DFT results

Task: estimate the PBEsol on HSE06 geometries result for scandium replacing hafnium in monoclinic HfO₂ (charge +1, spin 1, about C1 symmetry, nucleus: Hf with 7 O at 2.04 to 2.24 Å, 2.16 Å from the atom with the most spin) (remark: a lower, rearranged state exists; the isotropic part lacks core polarization).
Answer: isotropic hyperfine coupling constant of ¹⁷⁷Hf -6.88 MHz and ¹⁷⁷Hf anisotropic hyperfine parameter b (A∥ = a + 2b) -0.20 MHz